- o-HfO2 [Pca2_1], pair made of a Ta atom occupying a Hf lattice site and a Zr atom occupying a Hf lattice site, charge 0, spin 1/2, about C1 symmetry, nucleus: O with 3 Hf at 2.12 to 2.24 Å and 1 Ta at 2.13 Å, 2.13 Å from the atom with the most spin: PBEsol on HSE06 geometries (remark: the electron may be partly the host's own) isotropic ¹⁷O hyperfine constant A_iso 1.47 MHz, ¹⁷O dipolar hyperfine coupling T (A∥ = a_iso + 2T) -4.08 MHz, nuclear quadrupole coupling constant of ¹⁷O -1.82 MHz, local spin population from Voronoi analysis 0.040 electrons